Calculated properties

Calculations on TaIrZn₂ (Pmmn) with r2SCAN yield a bare conduction-electron plasma energy Ep of 3.50 eV, a minimum unscreened plasma energy over polarizations of 3.18 eV, a ħω of the lowest plasmon of 15.13 eV, a total solar absorptance of an opaque surface of 48 %, a visible light transmittance of a 10 nm film of 22 % and a hyperbolic bandwidth of 0.00 eV.
With r2SCAN, we obtain for Hf₂RhIr (Cmcm) a bare conduction-electron plasma energy Ep of 3.90 eV, a minimum unscreened plasma energy over polarizations of 2.10 eV, a ħω of the lowest plasmon of 13.80 eV, a total solar absorptance of an opaque surface of 45 %, a visible light transmittance of a 10 nm film of 27 % and a hyperbolic bandwidth of 0.00 eV.
With r²SCAN+rVV10, we obtain for In₅Ga₂Bi₂ (Cmce) a bare conduction-electron plasma energy Ep of 5.05 eV, a minimum unscreened plasma energy over polarizations of 4.64 eV, a ħω of the lowest plasmon of 12.07 eV, a −ε′/ε″ (633 nm) of 1.1, a total solar absorptance of an opaque surface of 18 % and a visible light transmittance of a 10 nm film of 13 %.
Calculations on Mg5InSn4 (P4/mmm) with r2SCAN yield a bare conduction-electron plasma energy Ep of 9.86 eV, a minimum unscreened plasma energy over polarizations of 9.25 eV, a ħω of the lowest plasmon of 12.66 eV, a −ε′/ε″ (633 nm) of 5.6, a total solar absorptance of an opaque surface of 13 % and a visible light transmittance of a 10 nm film of 35 %.
With r2SCAN, we obtain for YScMg₂Pd₄ (R3̄m) a bare conduction-electron plasma energy Ep of 6.02 eV, a minimum unscreened plasma energy over polarizations of 5.74 eV, a ħω of the lowest plasmon of 11.88 eV, a −ε′/ε″ (633 nm) of 0.53, a total solar absorptance of an opaque surface of 30 % and a visible light transmittance of a 10 nm film of 48 %.
Calculations on Nb₂GaC (niobium gallium carbide) (R3m) with r2SCAN yield a bare conduction-electron plasma energy Ep of 4.69 eV, a minimum unscreened plasma energy over polarizations of 2.35 eV, a ħω of the lowest plasmon of 19.55 eV, a total solar absorptance of an opaque surface of 47 %, a visible light transmittance of a 10 nm film of 23 % and a hyperbolic bandwidth of 0.00 eV.
With r2SCAN, we obtain for Th₄Pt₃Au (Imm2) a bare conduction-electron plasma energy Ep of 4.28 eV, a minimum unscreened plasma energy over polarizations of 3.85 eV, a ħω of the lowest plasmon of 13.74 eV, a −ε′/ε″ (633 nm) of 0.35, a total solar absorptance of an opaque surface of 40 % and a visible light transmittance of a 10 nm film of 32 %.
Calculations on Ba₂RhZnN (P4/mmm) with r²SCAN+rVV10 yield a bare conduction-electron plasma energy Ep of 4.06 eV, a minimum unscreened plasma energy over polarizations of 3.88 eV, a ħω of the lowest plasmon of 10.29 eV, a −ε′/ε″ (633 nm) of 0.09, a total solar absorptance of an opaque surface of 45 % and a visible light transmittance of a 10 nm film of 40 %.
With r2SCAN, we obtain for Y₅RhSe₄ (I4/mmm) a bare conduction-electron plasma energy Ep of 3.35 eV, a minimum unscreened plasma energy over polarizations of 1.52 eV, a ħω of the lowest plasmon of 15.80 eV, a total solar absorptance of an opaque surface of 53 %, a visible light transmittance of a 10 nm film of 65 % and a hyperbolic bandwidth of 0.00 eV.
With r2SCAN, we obtain for Mg2TiNbN4 (P2/m) a bare conduction-electron plasma energy Ep of 4.08 eV, a minimum unscreened plasma energy over polarizations of 2.84 eV, a ħω of the lowest plasmon of 1.48 eV, a threshold photon energy ħω_ib for interband absorption of 2.00 eV, an above-plasmon transparency window width of 0.52 eV and a total solar absorptance of an opaque surface of 62 %.
Calculations on Cu3Zn (Pm-3m) with r2SCAN yield a bare conduction-electron plasma energy Ep of 8.99 eV, a ħω of the lowest plasmon of 10.53 eV, a −ε′/ε″ (633 nm) of 3.4, a total solar absorptance of an opaque surface of 17 %, a visible light transmittance of a 10 nm film of 48 % and an average interband contribution to Im(ε) in the 800–2500 nm range of 7.2.
With r²SCAN+U, we obtain for Li4Cu3AcF12 (Im-3) a bare conduction-electron plasma energy Ep of 0.15 eV, a ħω of the lowest plasmon of 21.98 eV, a threshold photon energy ħω_ib for interband absorption of 8.92 eV, a total solar absorptance of an opaque surface of 94 %, a visible light transmittance of a 10 nm film of 99 % and an average interband contribution to Im(ε) in the 800–2500 nm range of 0.00.